First-principles data

1. FeNb (space group Pm-3m, no. 221): r2SCAN N(E) within ~0.4 eV of EF 0.870 states/eV per atom, spin polarisation near the Fermi level 37.66 %, maximum spin magnetic moment on a single atom 1.852 μ_B
2. (001) scheelite-type UGeO4 surface, 11.0 Å film: r2SCAN maximum spin magnetic moment on a single atom 2.004 μ_B
3. Cu3InO6 (space group C2/m): HSE06 N(E) within ~0.4 eV of EF 0.004 states/eV per atom, maximum spin magnetic moment on a single atom 1.087 μ_B
4. Li3Ba3SbBi2 (space group P-62m, no. 189): WC average volume per atom 33 Å^3/atom
5. La6Co2N (space group C2/m), (110) surface, 3.7 Å film: r2SCAN N(E) within ~0.2 eV of EF 1.007 states/eV per atom
6. ordered Zr3In0.75Ga0.25 (space group P4/mmm, no. 123), neutral zirconium-on-indium antisite (site 1 of 2), 32-atom cell: HISS N(E) within ~0.4 eV of EF 0.748 states/eV per atom
7. Ca3Mg4 (space group I4/mmm): MEAM (force field) (remark: doubtful: it relaxed to a cell whose proportions differ from the given one's by over 8%) wavenumber of the lowest-lying optical phonon at the Brillouin zone centre (negative if imaginary) 71.80 cm⁻¹
8. Cu3BiY2O6 (space group C2/m, no. 12): HSE06 mixing energy relative to YCuO2 and BiCuO2 in the R-3m structure -11.08 meV/atom
9. In4S2Se3Te (space group Pm, no. 6): r²SCAN+D3(BJ) heat of formation -0.6 eV atom⁻¹
10. Sn2HfS2Se4, neutral sulfur vacancy in a sheet, 27-atom cell: r2SCAN (remark: doubtful) E_vac − E_VBM 5.9 eV
11. (100) BaI4 surface (space group P-1, no. 2), 23.0 Å film: MS1 (remark: doubtful: it includes the strain energy of another functional's geometry) surface energy 0.1 J/m2
12. GaOsCo3 (space group Cm, no. 8): PBEsol mean interatomic distance between osmium and its 12 nearest neighbouring atoms 2.529 Å, mean interatomic distance between cobalt and its 12 nearest neighbouring atoms 2.528 Å
13. Sn2GaLa6 (space group P-62m, no. 189): HSE06 theoretical bandgap 0.0 eV
14. InB2P2As (space group P3m1), (11-20) surface, 5.2 Å film: PBEsol work function φ 4.5 eV
15. MoSi2-type Au2Al (space group I4/mmm), Ni substituting for Al, 1 in 9: HSE06 N(E) within ~0.4 eV of EF 0.229 states/eV per atom
16. Rb2MgZn2Se4 (space group C2/m), Ca substituting for Mg, 1 in 4: SevenNet-l3i5 (machine-learned potential) energy of substitution -1.5 eV